Formula	Case	Method	Remark	C_Q(⁷¹Ga) [MHz]	EFG asymmetry parameter η
a-InGaZnO₄ (cooling rate 3 K/ps)	Ga atom (with a share of the trapped electrons; neighbours O at 1.88, 1.88 and 1.97 Å; nearest metal Zn at 2.51 Å; 1.41 Å from the defect) at an O vacancy (charge 0; the missing O was bonded to 2 Ga and 1 Zn; nearest metals Ga at 1.4 Å, Zn at 1.4 Å, Ga at 2.1 Å, Zn at 3.5 Å and Zn at 3.6 Å)	HSE06 on r²SCAN geometries	such values missed their lab check; a learned potential made the glass	-24.0	0.83